ordered Sn0.5Si0.5O2 in #65, (010)-oriented surface, 12.9 Å film
functional: LAK
valence band maximum below the vacuum level: 7.58 eV

Ti2HfCN2 in #156, point defect P_{N} (next to 3 Hf and 3 Ti), 12.5% P
functional: DFT (r2SCAN)
unit cell dimension a: 3.155 Å
lattice parameter c: 7.647 Å
average nearest-neighbor distance at the 6-coordinate dopant site: 2.388 Å
ΔV/V (per-atom volumes): 4.822 %

ordered Ge0.5Si2.5N4 in #6, point defect S_{N} (site 8 of 8), 1 in 16
functional: DFT (PBE)
unit cell dimension a: 7.887 Å
b-axis lattice constant: 3.007 Å
lattice parameter c: 7.817 Å
average nearest-neighbor distance at the 3-coordinate dopant site: 2.177 Å
ΔV/V (per-atom volumes): 4.992 %

InGaAlAs3 in #156, neutral point defect Vac_{As} (next to 3 Al and 1 In), 24-atom cell
functional: DFT (PBEsol)
remark: doubtful: the moment doesn't fit the electron count, so bands are partly filled on this k-mesh
M_tot per cell: 0.562 Bohr magnetons
largest single-site spin moment (m_max): 0.031 Bohr magnetons